reaction Ru(dmbd)(CO)3* → Ru(CH3C(CH)C(CH2)CH3)(CO)3* + H* on Ru(0001) precovered with 7.5 NH per nm², 1.59 nm² cell, dmbd: 2,3-dimethylbutadiene by rev-vdW-DF2 (remark: this method missed its lab check on clean surfaces' barriers; it binds differently on the clean surface) → energy of the transition state less that on the clean surface, both relative to the gas 1.61 eV
reaction NH3* + F* → NH2* + HF* on Mo(110) precovered with 10.7 F per nm², simulation cell of 1.12 nm² in the surface plane by r²SCAN+rVV10//rev-vdW-DF2 (remark: the same calculation in rev-vdW-DF2 missed its lab check on clean surfaces' barriers; the layer has a lower arrangement that the search missed; the layer rearranges into a higher form than its reference, and a lower one may exist) → energy of the transition state less that on the clean surface, both relative to the gas 0.15 eV